1. NiPt (space group Amm2, no. 38): PBEsol volume 13.0 Å³/atom